DFT results

crystal & symmetry & system & method & remark & ⁹¹Zr anisotropic hyperfine coupling constant b (A∥ = a + 2b) [MHz] \\
\hline
monoclinic ZrO2 & P21/c & Mg on Zr's site next to N on O's site, charge +2, spin 1/2, on the O site with 3 Zr at a mean 2.09 Å, about C1 symmetry, nucleus: Zr with 7 O at 2.05 to 2.29 Å, 3.09 Å from the atom with the most spin & HSE06 & the isotropic part lacks core polarization & -3.03 \\